First-principles data

r2SCAN meta-GGA run on NpCoB4 (P6/mmm) finished: density = 10.23 g/cm3, E_compound − E_competing phases = 230 meV per atom, cohesive energy Ec = 5.95 eV/atom, total DOS at the Fermi energy = 0.47 per eV per atom
r2SCAN meta-GGA run on tantalum vanadium silicide TaVSi (P-62m) finished: formation energy from the elements = -0.6 eV/atom
r2SCAN meta-GGA run on V-W-Ir compound V₄W₃Ir₅ (P4/mmm) finished: mean atomic volume = 14 Å³/atom
r2SCAN meta-GGA run on Zr4BeC4 (P3m1) finished: formation energy from the elements = -0.9 eV/atom
r2SCAN meta-GGA run on lead europium iodide PbEu₂I₆ (P4₂/m) finished: calculated smallest direct gap = 0.95 eV
r2SCAN+rVV10 run on LiMn₂Br₂Cl₄ (P1) finished: net magnetic moment μ = 1.0 Bohr magnetons per atom
r2SCAN meta-GGA run on titanium palladium arsenide Ti₆Pd₅As₆ (Amm2) finished: formation energy from the elements = -0.8 eV/atom
r2SCAN+rVV10 run on Ba-Tl-Pb compound BaTl₂Pb (P4/mmm), ISPIN = 1 finished: density = 9.73 g/cm3, cohesive energy Ec = 2.88 eV/atom, total DOS at the Fermi energy = 0.65 per eV per atom